First-principles data

NaHoGe2Te4 [Pbam] was studied in r2SCAN+rVV10, where its crystallographic density D_x equals 5.88 g/cm³ and its formation energy with respect to competing phases equals 33 meV per atom.
Ge2Si [P-42m] was studied in HSE06 with spin-orbit coupling, where its ΔE_g (smallest vertical gap minus band gap, HSE06 with SOC) equals 0.06 eV and its spin–orbit lowering of the HSE06 gap E_g equals 0.08 eV.